{"formula": "dried amorphous SiO2, with strained, exposed Si and 1.4 free OH per nm²", "case": "C atom (bonded to 3 H and Si; C-Si 1.85 Å) of intact adsorbed SiMe3(NHSiMe3), coverage 0.69 per nm²", "xc": "HSE06 ΔSCF on r2SCAN+rVV10 geometries", "remark": "its lab check passed, but had no case like this; one small patch, and a learned potential made the glass; the surface is metastable, as it has a lower form", "C 1s binding energy (referenced to the vacuum level of the adsorbate-free surface, calibrated to one measured line) [eV]": 289.91}
{"formula": "TiC(100) (clean surface)", "case": "surface C atom (bonded to 5 Ti; level with the surface's top heavy atom; one of 13 alike)", "xc": "RPBE ΔSCF on r2SCAN+rVV10 geometries", "remark": "its lab check passed, but had no case like this", "carbon 1s electron binding energy below the Fermi level after calibration against a single experimental peak [eV]": 281.60, "ΔBE(C 1s) vs. the substrate peak [eV]": -0.22}